First-principles data

compound & functional & remark & log10 of the desorption rate constant in s⁻¹ at 200 °C & log10 of the desorption rate constant in s⁻¹ at 300 °C & log10 of the desorption rate constant in s⁻¹ at 400 °C \\
\hline
Mo(110) with adsorbed Al(CH3)2F & detailed balance with unit sticking on rev-vdW-DF2 & this method missed its lab check on binding energies; a pose with a barely broken bond is lower; some starts fell apart, so it may be short-lived & -0.2 & 2.9 & 5.1 \\